Crystal  Symmetry  Case  experiment  Theory  Remark  Result
lanthanum zinc tin germanide (La₂Zn₄SnGe₃)  P4̄m2, tetragonal  neutral B in an interstitial position, 30-site supercell  -  PBEsol  -  N(E) within ~0.4 eV of EF 0.352 states/eV per atom
Ga₄AlP₄As  I4̄m2, tetragonal  (100) facet, 5.8 Å slab  -  r2SCAN  -  surface energy 0.95 J/m²
scheelite LuNbO₄  I4₁/a, tetragonal  -  -  r2SCAN  -  enthalpy of formation -3.43 eV/atom
niobium germanide (NbGe₂)  P3₂12, trigonal  Mn-on-Nb substitution, 1/9 substitution  -  optB86b-vdW  -  N(E) within ~0.4 eV of EF 0.391 states/eV per atom; spin polarization ratio near the Fermi energy 0.37 %; largest on-site spin moment 2.052 Bohr magnetons
zirconium gold carbide (Zr₃AuC)  Cmcm, orthorhombic  neutral Au antisite on the Zr site (14-fold site), 30-site supercell  -  r2SCAN  -  largest displacement magnitude among host-lattice atoms 0.092 angstrom
Al2AsSb  Pmc21  neutral As vacancy, 64-atom cell  -  PBEsol  -  mean outward relaxation of the nearest neighbours around the defect -0.416 angstrom; largest displacement magnitude among host-lattice atoms 0.644 angstrom
Ni-Au-Zn compound Ni₆AuZn₅  P2/m, monoclinic  -  -  vdW-DF-cx  -  N(E) within ~0.4 eV of EF 0.457 states/eV per atom
Ti2Co7  Fmmm  -  -  r2SCAN  doubtful  polycrystalline P-wave velocity 6.005 km s⁻¹; isotropic aggregate VS 3.155 km s⁻¹; Debye temperature from elastic wave velocities 459.1 K
barium rhodium germanide (Ba₂Rh₅Ge₄)  Fmmm, orthorhombic  neutral N in an interstitial position, 33-site supercell  -  BEEF-vdW  -  N(E) within ~0.4 eV of EF 0.398 states/eV per atom
Ru₃GeSi₂  P4/mmm, tetragonal  (110) facet, 6.2 Å slab  -  PET-MAD-S 1.6 (machine-learned potential)  -  surface energy 1.72 J/m²
CsPb2F5  I4/mmm  (100) surface, 4.7 Å film  -  HSE06  -  mean nearest-neighbor separation 2.353 angstrom; vertical distance between the film's topmost and bottommost nuclei 3.296 angstrom; shortest nearest-neighbor distance 2.139 angstrom
LaYGeSe  R3m, rhombohedral  neutral Ge antisite on the Se site, 28-site supercell  -  r2SCAN  -  N(E) within ~0.4 eV of EF 0.456 states/eV per atom
MnPt3  P63/mmc  (0001) surface, 11.2 Å film  -  r2SCAN  -  net magnetization 1.17 μB per atom
IrBiTe  P213  (001) surface, 6.5 Å film  -  PBEsol  -  conduction band minimum below the vacuum level 4.32 eV
LaHfNbN3  P21/m  (100) surface, 5.6 Å film  -  HSE03  -  N(E) within ~0.2 eV of EF 0.372 states/eV per atom
Ru-Ir-Co compound Ru₂IrCo  P6̄m2, hexagonal  (112̄0) facet, 4.0 Å slab  -  PBEsol  -  net magnetization 0.49 μB per atom
Pd₂Ni₃GeSi₃  Amm2, orthorhombic  neutral missing Ni atom (site 2 of 2), 36-site supercell  -  r2SCAN  -  mean outward relaxation of the nearest neighbours around the defect -0.036 angstrom; largest displacement magnitude among host-lattice atoms 0.151 angstrom
tantalum molybdenum sulfide (TaMoS₄)  Pc, monoclinic  atomically thin sheet, 1L  -  rVV10  -  energy of cleavage 0.48 J/m²
tantalum chromium aluminum carbide (TaCrAlC)  P6₃mc, hexagonal  (101̄0) facet, 7.7 Å slab  -  HSE06  -  WF 4.37 eV
Zr-Mo-Ir compound Zr₄MoIr₃  I4/mmm, tetragonal  Ru-on-Ir substitution (site 2 of 2), 1/12 substitution  -  r2SCAN+rVV10  doubtful: it includes the strain energy of another functional's geometry  substitution energy E_sub 0.42 eV
tantalum silver sulfide (TaAgS₂)  P6₃/mmc, hexagonal  (101̄0) facet, 11.4 Å slab  -  r2SCAN  -  WF 4.31 eV
SrCu2O3  Cmmm  Hf substituting for Sr, 1 in 6  -  r2SCAN+rVV10  -  N(E) within ~0.4 eV of EF 0.323 states/eV per atom
IrRuNi6Ge2Si6  R3  -  -  r2SCAN  -  V/N 12.0 Å³/atom
B11 TiAu  P4/nmm  Pt substituting for Au, 1 in 16  -  r2SCAN  -  substitution energy E_sub -0.77 eV
Cu7P  Fm-3m  neutral P vacancy, 32-atom cell, Cu-rich  -  r2SCAN  -  E_f 0.98 eV
tetragonal YSi₂  -  -  -  LDA  -  N(E) within ~0.4 eV of EF 0.416 states/eV per atom
CsIn5S8  C2/m  neutral S vacancy (site 2 of 4), 28-atom cell, from the pure elements  -  r2SCAN  -  E_f 2.33 eV
Ca2MgS3  Immm  -  -  WC  doubtful  electron effective mass m* 0.40 m_0
Ag-In compound Ag₂In  Cmcm, orthorhombic  (001) facet, 12.0 Å slab  -  r2SCAN  -  N(E) within ~0.2 eV of EF 0.275 states/eV per atom
calcium cobalt fluoride (CaCoF₄)  I4₁/a, tetragonal  (101) facet, 9.4 Å slab  -  PBEsol  -  surface energy 0.59 J/m²
Zn₄STeSe₂  Pm, monoclinic  -  -  HLE17  -  electron effective mass m* 0.18 m_0
indium phosphide (InP)  P4₂/mnm, tetragonal  (100) facet, 14.3 Å slab  InP (F-43m): ionisation energy = 5.65 eV ((100) face, cleaned and annealed surface, UV photoemission)  HSE06  -  ionization potential 5.70 eV